Cu (Fm-3m, No. 225), Zn substituting for Cu at the unstable stacking fault for 1/6[11-2] slip on (111)
functional: PBEsol on r²SCAN geometries
remark: not checked against measurements
segregation energy at the site closest to the fault plane (negative = bound): -0.033 eV

MoO adsorbed on Si-terminated Mo3Si(110)
functional: rev-vdW-DF2
net atoms-in-molecules (AIM) charge of the adsorbate: -0.69 e
Δφ on adsorption at 1.35 nm² per adsorbate: 0.08 eV
top harmonic vibrational frequency of the adsorbed species: 600 1/cm

Cu2 La1 (P6/mmm, No. 191), (10-10) top surface, current in that plane and perpendicular to [0001], single crystal with fully diffuse surfaces
functional: r²SCAN + a Boltzmann size-effect model
remark: not checked against measurements; its bulk resistivity comes from a calculation that missed its lab check
electrical resistivity at T = 295 K for a square cross-section interconnect line with 5 nm width: 31.1 μΩ·cm
electrical resistivity at T = 295 K for a square cross-section interconnect line with 10 nm width: 23.8 μΩ·cm
electrical resistivity at T = 295 K for a square cross-section interconnect line with 20 nm width: 20.0 μΩ·cm

gas-phase dissociative electron attachment e⁻ + GeH3Et → GeH3⁻ + C2H5
functional: PBE0-D3(BJ)//ωB97X-D3(BJ)
remark: not checked against measurements
thermodynamic energy threshold E_thr at 0 K: 1.48 eV

H-terminated 4H-SiC(0001) (one H per surface Si atom), etch step (*C)SiH3 + H(g) → *C• + SiH4(g) (H• breaking the last Si-C back bond, from the Si side; once the site has reacted with 2 H2), 0.98 nm² cell
functional: HSE06-D3(BJ)//r²SCAN+rVV10 with a ωB97M-V cluster correction
remark: r2SCAN+rVV10 missed its lab check on barriers; a lower path may exist; may include the relief of strain in an etched pit; on the hexagonally stacked one of this polytype's two terraces; other bonds change too; semilocal DFT tends to lower or remove radicals' barriers
activation energy Ea of the reverse reaction from an intermediate: 2.45 eV

dipolar dissociation (DD) of an isolated GaCl2(NSi2H6) molecule by electron impact to give GaCl2⁻ and isomerized NSi2H6⁺
functional: PBE0-D3(BJ)//ωB97X-D3(BJ)
remark: not checked against measurements
thermodynamic energy threshold E_thr at 0 K: 6.64 eV

the aqueous oxidation of the Ga-As bond of Ga(OH)2(H2O)-AsH2 (a cluster model of GaAs) by H2O2, 1 further explicit water, etchant at 1 mol/L, multistep oxidation
functional: LC-ωPBE-D3(BJ)/SMD//B3LYP-D4
remark: this method missed its lab check; the change with temperature is unreliable; B3LYP-D4 and ωB97M-V disagree, so the saddle may be misplaced; the metal has fewer neighbors than in many solids, so may react far more easily than its film; the metal may hold too few waters; ωB97M-V's barriers on metals are below measured ones
common logarithm of the transition-state theory (TST) rate per bond per second in 1 molar etchant at 80 °C: -8.4

SiO2/4H-SiC(11-20) stack, added F atom (bonded to 1 Si at 1.60 Å; 0.4 Å into the amorphous SiO2 from the interface) at a Si dangling bond (backed by three C) with added F (charge 0; 0.2 Å into the 4H-SiC from the interface) in a stack
functional: HSE06 hybrid DFT
remark: one small model of the interface
IAO-derived net atomic charge q(F) in the ground state: -0.52 e

the reaction W(CH3NCH2)(N(CH3)2)* → W(N(CH3)2)* + CH3NCH2* on Si-terminated tetragonal WSi2(112)
functional: r²SCAN+rVV10//rev-vdW-DF2
remark: the same calculation in rev-vdW-DF2 missed its lab check; a much lower path may exist; an earlier saddle may be higher
forward activation barrier from the adsorbed reactant: 1.34 eV

Si2 Zr1 (Cmcm, No. 63), off-center substitutional O at the Si site, the 4c Si site whose nearest neighbor is Si at 2.39 Å
functional: r²SCAN + defect scattering theory
remark: not checked against measurements
direction-averaged residual resistivity per atomic percent in the dilute limit: 51.5 μΩ cm per at.%
a-axis residual resistivity per atomic percent in the dilute limit: 37.5 μΩ cm per at.%
residual resistivity increase per at.% of defects along [010], dilute limit: 77.5 μΩ cm per at.%
out-of-plane (c-axis) residual resistivity per at.%, dilute limit: 39.4 μΩ cm per at.%

single K atom on freestanding monolayer 1H-WS2 with a V_W defect
functional: HSE06+rVV10 on r²SCAN+rVV10 geometries
remark: the same calculation in r2SCAN+rVV10 missed its lab check
binding energy at the most stable site, relative to the free atom (positive = bound): 3.46 eV
transition-state energy relative to the isolated atom, for passage through the sheet: -0.69 eV
energy at the most stable site relative to an adatom on the pristine sheet: -2.05 eV
ETS for penetration vs. adatom on the pristine sheet: 0.71 eV

Br loss from SiBr3N(CH3)2* to give SiBr2N(CH3)2* and Br* on Si-terminated C49-TiSi2(021) (a axis shortest, b axis longest)
functional: rev-vdW-DF2
remark: this method missed its lab check
forward activation barrier from the adsorbed reactant: 0.31 eV
transition-state energy referenced to the vapor-phase reactant: -0.44 eV

gaseous La(OH), name: hydroxolanthanum
functional: B2GP-PLYP-D3(BJ)//ωB97X-D3(BJ)
remark: not checked against measurements
IP_ad: 5.44 eV

GaMe2(OiPr) adsorbed on α-cristobalite SiO2(101) with 4.9 single silanols per nm², coverage 0.61 per nm², intact
functional: r²SCAN+rVV10
net QTAIM charge of the adsorbate: 0.06 e
adsorption-induced vacuum level shift: -0.38 eV

reaction of adsorbed cyclo[CH(O)CH2CH2CHCHCH] with adsorbed O to adsorbed cyclo[CH(O)CH2CHCHCHCH] and OH on Ru(10-15)
functional: r²SCAN+rVV10//rev-vdW-DF2
remark: not checked against measurements
reaction energy with each species adsorbed separately: -0.16 eV

Al3 C5 Zr3 (P6_3/mmc, No. 194), r2SCAN structure
functional: HSE06 hybrid DFT
specific Sharvin conductance, (0001) plane: 0.0321 ×10¹⁵ S/m²
specific Sharvin conductance, (10-10) plane: 0.283 ×10¹⁵ S/m²
specific Sharvin conductance, (11-20) plane: 0.284 ×10¹⁵ S/m²
specific Sharvin conductance, (10-11) plane: 0.281 ×10¹⁵ S/m²